{"compound": "Zr3S5Se", "space_group": "Cm", "method": "r2SCAN meta-GGA", "remark": "doubtful: it includes the strain energy of another functional's geometry", "energy of formation [eV per atom]": -1.78}
{"compound": "ZnBeSi2SbP3", "space_group": "P1", "method": "HSE06 hybrid DFT", "energy of formation [eV per atom]": -0.26}
{"compound": "Ga2Au2HfSr", "space_group": "P-6m2", "method": "rSCAN", "remark": "doubtful: it includes the strain energy of another functional's geometry", "energy of formation [eV per atom]": -0.68}
{"compound": "HfW2Si2C5", "space_group": "P3m1", "method": "DFT (PBEsol)", "energy of formation [eV per atom]": 0.26}
{"compound": "NiAuSn2", "space_group": "P-3m1", "method": "r2SCAN+rVV10", "energy of formation [eV per atom]": -0.22}
{"compound": "YIn2Sc2N5", "space_group": "C2/m", "method": "r2SCAN meta-GGA", "energy of formation [eV per atom]": -1.21}
{"compound": "MnCd2Cl6", "space_group": "P-31m", "method": "optB86b-vdW", "remark": "doubtful: it includes the strain energy of another functional's geometry", "energy of formation [eV per atom]": -1.23}
{"compound": "ZnCaSr2", "space_group": "P4mm", "method": "HSE06 hybrid DFT", "remark": "doubtful: it includes the strain energy of another functional's geometry", "energy of formation [eV per atom]": -0.05}
{"compound": "ScPSe", "space_group": "I4/mmm", "method": "DFT (PBEsol)", "energy of formation [eV per atom]": -1.31}
{"compound": "ZrCu2P2", "space_group": "P-3m1", "method": "r2SCAN meta-GGA", "energy of formation [eV per atom]": -0.78}
{"compound": "Zn2Sb", "space_group": "P63/mmc", "method": "HSE06 hybrid DFT", "remark": "doubtful: it includes the strain energy of another functional's geometry", "energy of formation [eV per atom]": 0.16}
{"compound": "SnZnLi2Se2Te2", "space_group": "C2", "method": "DFT (PBEsol)", "energy of formation [eV per atom]": -0.63}
{"compound": "Zn4Pt4AgCuLa2", "space_group": "P2/m", "method": "rev-vdW-DF2", "remark": "doubtful: it includes the strain energy of another functional's geometry", "energy of formation [eV per atom]": -0.62}
{"compound": "Mo3AsP2", "space_group": "P-62c", "method": "DFT (PBEsol)", "energy of formation [eV per atom]": -0.59}
{"compound": "Cu3Ni", "space_group": "Pm-3m", "method": "SevenNet-0 (machine-learned potential)", "energy of formation [eV per atom]": 0.03}
{"compound": "La2Fe2Al2C", "space_group": "C2/m", "method": "DFT-LDA", "remark": "doubtful: it includes the strain energy of another functional's geometry", "energy of formation [eV per atom]": -0.32}
{"compound": "GaRu3Ti2", "space_group": "P4/mmm", "method": "HSE06 hybrid DFT", "energy of formation [eV per atom]": -0.90}
{"compound": "Ru2YP2", "space_group": "I4/mmm", "method": "r2SCAN+rVV10", "remark": "doubtful: it includes the strain energy of another functional's geometry", "energy of formation [eV per atom]": -1.14}
{"compound": "TaVSn", "space_group": "Imma", "method": "rVV10", "remark": "doubtful: it includes the strain energy of another functional's geometry", "energy of formation [eV per atom]": 0.22}
{"compound": "Nb2HfN", "space_group": "P4/nmm", "method": "HSE06 hybrid DFT", "energy of formation [eV per atom]": -0.85}
{"compound": "Sn3Mg5Se8", "space_group": "R-3m", "method": "r2SCAN+rVV10", "remark": "doubtful: it includes the strain energy of another functional's geometry", "energy of formation [eV per atom]": -1.02}
{"compound": "LaIrPt", "space_group": "Imma", "method": "SevenNet-l3i5 (machine-learned potential)", "energy of formation [eV per atom]": -0.88}
{"compound": "ZnCo2Fe", "space_group": "Fm-3m", "method": "r2SCAN meta-GGA", "energy of formation [eV per atom]": -0.06}
{"compound": "InCdTlBr6", "space_group": "P312", "method": "DFT (PBEsol)", "energy of formation [eV per atom]": -0.97}
{"compound": "GaZnPtRh", "space_group": "Pmmm", "method": "HSE06 hybrid DFT", "energy of formation [eV per atom]": -0.80}
{"compound": "PtSrP", "space_group": "P6_3/mmc", "method": "TPSS", "energy of formation [eV per atom]": -1.05}
{"compound": "SrO4", "space_group": "P2/m", "method": "TM", "energy of formation [eV per atom]": -1.06}
{"compound": "ZnZr5", "space_group": "P-62m", "method": "MACE-MPA-0 (machine-learned potential)", "energy of formation [eV per atom]": -0.03}
{"compound": "Mn3Pt", "space_group": "Pm-3m", "method": "PET-OMat-S (machine-learned potential)", "energy of formation [eV per atom]": -0.20}
{"compound": "Sn2Ge9C", "space_group": "P3m1", "method": "SevenNet-0 (machine-learned potential)", "remark": "doubtful: it relaxed to a cell whose proportions differ from the given one's by over 8%", "energy of formation [eV per atom]": 0.28}
{"compound": "Cu3HfS4", "space_group": "P-43m", "method": "HSE06 hybrid DFT", "energy of formation [eV per atom]": -0.67}
{"compound": "AgCr4NiS8", "space_group": "F-43m", "method": "OFR2", "remark": "doubtful: it includes the strain energy of another functional's geometry", "energy of formation [eV per atom]": -0.74}